DFT (r2SCAN) gives C2 Hf1 Si1 (space group Pmc2$_{1}$, orthorhombic) (biaxially strained by -2.4% in the (001) plane) an E$_{strained}$ − E$_{unstrained}$ of 14.70 meV per atom and a mean biaxial stress (tension positive) of -7.447 GPa. DFT (PBEsol) predicts that Ba2 Cd1 Mg1 Se6 Zn2 (space group C2/m, monoclinic) (+1.6% equibiaxial strain in (010), other strain components zero) has an E$_{strained}$ − E$_{unstrained}$ of 3.006 meV per atom and a mean biaxial stress (tension positive) of 1.152 GPa. DFT (r2SCAN) gives ordered MgS$_{0.2}$Se$_{0.8}$ (space group I4/mmm, tetragonal) (biaxially strained by +0.75% in the (001) plane) an E$_{strained}$ − E$_{unstrained}$ of 0.980 meV per atom and a mean biaxial stress (tension positive) of 1.030 GPa. DFT (LDA) gives Pt1 S6 Sn1 Ti1 (space group R3, rhombohedral) (biaxially strained by -2.4% in the (0001) plane) an E$_{strained}$ − E$_{unstrained}$ of 9.953 meV per atom and a mean biaxial stress (tension positive) of -3.383 GPa.